First-principles data

1. Hf3ZrS4Se4 [Pm], 2D sheet, 1 layer: rSCAN E_vac − E_VBM 6.13 eV